First-principles data

Compound, Space group, Case, Method, Remark, Result
Y3Au7Ga4, P-1, -, MS0, -, density of states within about 0.4 eV of the Fermi level 0.443 states/eV per atom
La2Cu4AlSn3, C222, -, DFT (r2SCAN), -, density of states within about 0.4 eV of the Fermi level 0.374 states/eV per atom
TiV7, R-3m, "Ta substituting for Ti, 1 in 4", DFT-LDA, -, density of states within about 0.4 eV of the Fermi level 1.634 states/eV per atom
dinickel germanide (Ni2Ge), P63/mmc, "Bi_Ge defect, substituted fraction x = 1/12", HSEsol, -, density of states within about 0.4 eV of the Fermi level 0.386 states/eV per atom
Zr10Ti2PdIn3, Pmm2, dopants on nearby sites, DFT (PBEsol), -, density of states within about 0.4 eV of the Fermi level 1.088 states/eV per atom; interaction energy of the pair (negative for attraction) -0.068 eV
MoVSe4, Pmma, -, r²SCAN+rVV10, -, density of states within about 0.4 eV of the Fermi level 0.390 states/eV per atom; spin polarisation near the Fermi level -20.90 %; largest spin moment on one atom 0.831 μB
Nb2AlC MAX phase, -, "Cr_Al defect, substituted fraction x = 1/8", HSE12s, -, density of states within about 0.4 eV of the Fermi level 0.335 states/eV per atom; spin polarisation near the Fermi level 5.63 %; net spin moment of the cell 3.397 μB; largest spin moment on one atom 4.048 μB
cubic perovskite strontium ferrate(IV), -, "Ni_Fe defect, substituted fraction x = 1/8", DFT (r2SCAN), -, density of states within about 0.4 eV of the Fermi level 0.130 states/eV per atom; spin polarisation near the Fermi level 21.93 %; net spin moment of the cell 27.7 μB; largest spin moment on one atom 3.212 μB
Y5Ir3, Cc, "Ir_Y^× defect (5-fold site), 32-atom supercell", hybrid DFT (HSE06), -, density of states within about 0.4 eV of the Fermi level 0.452 states/eV per atom
TiRh2Sn, I4/mmm, "V_Sn^× defect, 32-atom supercell", DFT (r2SCAN), "doubtful: the average over energy may be far from the value at the Fermi level itself, and can even change the other way", density of states within about 0.4 eV of the Fermi level 0.413 states/eV per atom
Nb4MoCN4, P3m1, -, DFT (PBEsol), -, density of states within about 0.4 eV of the Fermi level 0.192 states/eV per atom
A15 Ta3Au, Pm-3n, "Nb_Ta defect, substituted fraction x = 1/24", DFT (PBEsol), "doubtful: the average over energy may be far from the value at the Fermi level itself, and can even change the other way", density of states within about 0.4 eV of the Fermi level 1.107 states/eV per atom
Sc6SbAs3S2, P-1, "As_Sc^× defect (next to 3 As and 3 S), 36-atom supercell", rev-vdW-DF2, -, density of states within about 0.4 eV of the Fermi level 0.349 states/eV per atom
La5Ir2Sb, Fmmm, "Pb substituting for Sb, 1 in 4", hybrid DFT (HSE06), -, density of states within about 0.4 eV of the Fermi level 0.739 states/eV per atom
GeSi3C3Sn, Amm2, "N_C defect (4-fold site), substituted fraction x = 1/12", hybrid DFT (HSE06), -, density of states within about 0.4 eV of the Fermi level 0.051 states/eV per atom
MgY2ScC, P4/mmm, -, hybrid DFT (HSE06), -, density of states within about 0.4 eV of the Fermi level 0.658 states/eV per atom